{"formula": "reaction Me-amd* → CH3NC(CH3)NCH2* + H* on Al/Sc-terminated Al3Sc(111)", "case": "Me-amd: N,N'-dimethylacetamidinate", "xc": "harmonic transition-state theory on optB88-vdW//rev-vdW-DF2", "remark": "the same calculation in rev-vdW-DF2 missed its lab check on barriers", "log₁₀ of the forward rate constant kf (s⁻¹) at 200 °C": 3.2, "log₁₀ of the forward rate constant kf (s⁻¹) at 300 °C": 4.8, "log₁₀ of the forward rate constant kf (s⁻¹) at 400 °C": 6.0, "base-10 logarithm of the per-site reverse rate constant in s⁻¹ at 300 °C and unit coverages": 2.8}